{"formula": "Ca2Pd2Al", "sg": "No. 43", "xc": "r2SCAN", "product of resistivity and electron mean free path along the least favourable axis [×10⁻¹⁶ Ω m²]": 45.3}
{"formula": "Ca3Ni8Zn", "sg": "R3m", "xc": "r2SCAN", "product of resistivity and electron mean free path along the least favourable axis [×10⁻¹⁶ Ω m²]": 27.8, "transport spin polarisation [%]": -31}
{"formula": "U2N2S", "sg": "No. 164", "xc": "r2SCAN", "product of resistivity and electron mean free path along the least favourable axis [×10⁻¹⁶ Ω m²]": 633}
{"formula": "CoRh4Zn2Ge", "sg": "No. 123", "xc": "r2SCAN", "product of resistivity and electron mean free path along the least favourable axis [×10⁻¹⁶ Ω m²]": 27.0, "transport spin polarisation [%]": 46}
{"formula": "MoFe3Pt4", "sg": "No. 51", "xc": "r2SCAN", "product of resistivity and electron mean free path along the least favourable axis [×10⁻¹⁶ Ω m²]": 23.1, "transport spin polarisation [%]": 19}
{"formula": "SrAu4Al", "sg": "No. 63", "xc": "r2SCAN", "product of resistivity and electron mean free path along the least favourable axis [×10⁻¹⁶ Ω m²]": 26.8}
{"formula": "V2RhPd2", "sg": "No. 139", "xc": "r2SCAN", "product of resistivity and electron mean free path along the least favourable axis [×10⁻¹⁶ Ω m²]": 37.1}
{"formula": "Y2Ni4Ge3Si", "sg": "No. 115", "xc": "r2SCAN", "product of resistivity and electron mean free path along the least favourable axis [×10⁻¹⁶ Ω m²]": 18.4}
{"formula": "Ti2VS4", "sg": "No. 12", "xc": "r2SCAN", "product of resistivity and electron mean free path along the least favourable axis [×10⁻¹⁶ Ω m²]": 87.4}
{"formula": "HoTi2Ga4", "sg": "No. 139", "xc": "r2SCAN", "product of resistivity and electron mean free path along the least favourable axis [×10⁻¹⁶ Ω m²]": 23.7}
{"formula": "Ba2Pt4SnSb3", "sg": "No. 115", "xc": "r2SCAN", "product of resistivity and electron mean free path along the least favourable axis [×10⁻¹⁶ Ω m²]": 38.1}
{"formula": "TmCoGe2", "sg": "No. 63", "xc": "r2SCAN", "product of resistivity and electron mean free path along the least favourable axis [×10⁻¹⁶ Ω m²]": 40.1}
{"formula": "V3Cr13", "sg": "No. 38", "xc": "r2SCAN", "product of resistivity and electron mean free path along the least favourable axis [×10⁻¹⁶ Ω m²]": 14.8, "transport spin polarisation [%]": -14}
{"formula": "Y2Mg3Ga2", "sg": "No. 12", "xc": "r2SCAN", "product of resistivity and electron mean free path along the least favourable axis [×10⁻¹⁶ Ω m²]": 26.4}
{"formula": "Y4C2Se", "sg": "No. 166", "xc": "r2SCAN+rVV10", "product of resistivity and electron mean free path along the least favourable axis [×10⁻¹⁶ Ω m²]": 301}
{"formula": "Ag4Zn15Al", "sg": "P4/mmm", "xc": "r2SCAN", "product of resistivity and electron mean free path along the least favourable axis [×10⁻¹⁶ Ω m²]": 12.3}